First-principles data

We ran r²SCAN on r²SCAN+rVV10 geometries on a surface Hf atom (bonded to 6 O, and to I of the adsorbate; 3.3 Å below the adsorbate-free surface's top heavy atom) beside intact adsorbed EtI on a-HfO$_2$ with OH coverage of 6.7 nm⁻² (at a coverage of 0.84/nm²) (remark: one small patch, and a learned potential made the glass) and found that its Bader effective charge of hafnium in the ground state is 2.59 e and its Bader atomic charge q(Hf) in the core-hole final state, hole charge counted is 2.72 e.